When a CdZn$_2$S$_2$Se(11$\bar{2}$0) slab (P3m1, No. 156) (film 3.9 angstroms in thickness) is calculated with vdW-DF, the VBM depth below vacuum is 6.17 eV.